Simulation summary

RhSi2 (C2/m), Pd substituting for Rh (site 2 of 2), 1 in 12 by r2SCAN → energy of substitution 0.82 eV
Cd3Hg5Te8 (Cm), P substituting for Te (site 6 of 8), 1 in 16 by PBEsol → energy of substitution 1.02 eV
cubic Hf₃VC₄ (Pm3̄m, #221), substitutional zirconium impurity at the hafnium site, 1 in 12 by PET-OMat-S (machine-learned potential) → energy of substitution 0.27 eV
trigonal BaBi₂O₆ (P3̄1m, #162), substitutional selenium impurity at the oxygen site, 1 in 18 by HSE06 (remark: doubtful: it includes the strain energy of another functional's geometry) → energy of substitution 2.01 eV
monoclinic Rh₅Pt₇ (C2/m, #12), substitutional aluminum impurity at the platinum site (next to 6 Pt and 6 Rh), 1 in 21 by PET-MAD-S 1.6 (machine-learned potential) → energy of substitution -2.29 eV
tetragonal CoPdP (P4/nmm, #129), substitutional nickel impurity at the cobalt site, 1 in 8 by r²SCAN+rVV10 → energy of substitution 0.22 eV
Pb3Hf2SnO9 (P3m1), Au substituting for Pb (site 3 of 3), 1 in 9 by WC (remark: doubtful: it includes the strain energy of another functional's geometry) → energy of substitution 4.30 eV
hexagonal WAl₅ (P6₃22, #182), substitutional yttrium impurity at the tungsten site, 1 in 8 by optB88-vdW (remark: doubtful: it includes the strain energy of another functional's geometry) → energy of substitution 1.03 eV
tetragonal AgHg₂GaTe₄ (I4̄2m, #121), substitutional antimony impurity at the tellurium site, 1 in 16 by HSE06 (remark: doubtful: it includes the strain energy of another functional's geometry) → energy of substitution 1.35 eV
orthorhombic In₄GaAlSb₆ (Pmm2, #25), substitutional phosphorus impurity at the antimony site (site 1 of 6), 1 in 12 by PBEsol (remark: doubtful) → energy of substitution 0.24 eV
A15 Nb₃Ir, substitutional gold impurity at the niobium site, 1 in 24 by r2SCAN (remark: doubtful) → energy of substitution 1.05 eV
tetragonal Cs₂OsO₂F₄ (I4/mmm, #139), substitutional nitrogen impurity at the oxygen site, 1 in 8 by PBEsol → energy of substitution 3.74 eV